{"compound": "Sr2GaTiO6", "space_group": "Fm-3m", "method": "r²SCAN", "minimum titanium–oxygen bond distance d_min [Å]": 1.94, "minimum gallium–oxygen bond distance d_min [Å]": 1.96, "minimum strontium–oxygen bond distance d_min [Å]": 2.76}
{"compound": "In4SnTe3", "space_group": "I4/mcm", "method": "r²SCAN+rVV10", "minimum indium–tellurium bond distance d_min [Å]": 3.13, "minimum tin–tellurium bond distance d_min [Å]": 3.16}
{"compound": "Na3Pr2TmSe6", "space_group": "C2/m", "method": "r²SCAN+rVV10", "minimum thulium–selenium bond distance d_min [Å]": 2.84, "minimum praseodymium–selenium bond distance d_min [Å]": 2.96, "minimum sodium–selenium bond distance d_min [Å]": 2.99}
{"compound": "K3BP2", "space_group": "C2/c", "method": "r²SCAN+rVV10", "minimum boron–phosphorus bond distance d_min [Å]": 1.77, "minimum potassium–boron bond distance d_min [Å]": 3.03}
{"compound": "TiVRu", "space_group": "P3m1", "method": "r²SCAN", "minimum titanium–vanadium bond distance d_min [Å]": 2.61, "minimum vanadium–ruthenium bond distance d_min [Å]": 2.62, "minimum titanium–ruthenium bond distance d_min [Å]": 2.63}
{"compound": "BaMg4Ag4", "space_group": "I4/m", "method": "r²SCAN", "minimum magnesium–silver bond distance d_min [Å]": 2.70, "minimum barium–silver bond distance d_min [Å]": 3.58}
{"compound": "C15H14F2O3S", "space_group": "P-1", "method": "r²SCAN+rVV10", "minimum carbon–hydrogen bond distance d_min [Å]": 1.08, "minimum carbon–fluorine bond distance d_min [Å]": 1.35, "smallest carbon–carbon separation d_min [Å]": 1.38, "minimum oxygen–sulfur bond distance d_min [Å]": 1.44, "minimum carbon–oxygen bond distance d_min [Å]": 1.46}
{"compound": "Ba2Sr2Mg", "space_group": "I4/mmm", "method": "r²SCAN", "minimum barium–magnesium bond distance d_min [Å]": 3.75, "smallest strontium–strontium separation d_min [Å]": 4.34}
{"compound": "CmCoH4", "space_group": "Cmcm", "method": "r²SCAN", "minimum cobalt–hydrogen bond distance d_min [Å]": 1.65, "minimum Cm–H interatomic distance [Å]": 2.32}
{"compound": "C16H8Cl3Cu2N4S4Se4", "space_group": "P-1", "method": "r²SCAN+rVV10", "minimum copper–chlorine bond distance d_min [Å]": 2.25}
{"compound": "Zr4W2Ga3C3", "space_group": "C2/c", "method": "r²SCAN", "minimum tungsten–carbon bond distance d_min [Å]": 2.10, "minimum zirconium–carbon bond distance d_min [Å]": 2.29, "smallest gallium–gallium separation d_min [Å]": 2.67}
{"compound": "Ac3Zn2CoO9", "space_group": "P-3m1", "method": "r²SCAN+U", "minimum cobalt–oxygen bond distance d_min [Å]": 1.89, "minimum zinc–oxygen bond distance d_min [Å]": 1.98, "minimum actinium–oxygen bond distance d_min [Å]": 2.78}